Simulation summary

## molybdenum monophosphide (MoP) [#187], substrate-free layer, 0.48 nm thick, parallel to the (0001) plane, atomic layers: 3, termination: P on both faces
PBEsol on rescaled r²SCAN geometries results
remark: not checked against measurements
excess energy with respect to bulk at 0 K with black P as the reference for surplus atoms: 0.659 eV/atom
surface energy per nominal area at 0 K (excess atoms referenced to black phosphorus): 1.77 J m⁻²

## aqueous-phase Si–F scission of SiF3-F by H3PO4, 3 extra explicit H2O, [etchant] = 1 M, associative pathway
ωB97M-V/C-PCM//B3LYP-D4 results
remark: this method missed its lab check
ΔG(separated reactants → reactant complex) at 25 °C: 36.7 kJ/mol
ΔG_TS1 referenced to the separate reactants (Si–O bond making and H transfer, T = 25 °C): 46.0 kJ/mol
free energy of intermediate 1 (adduct) at 25 °C with respect to the separated reactants: 0.0 kJ/mol
free energy of the second transition state (formation of the Si–O bond) relative to the isolated reactants at 25 °C: 12.5 kJ/mol
free energy of intermediate 2 (an adduct) with respect to the isolated reactants at 25 °C: -17.5 kJ/mol
Gibbs free energy of TS3 (Si-F bond cleavage and H transfer) relative to the separated reactants at 25 °C: 38.3 kJ/mol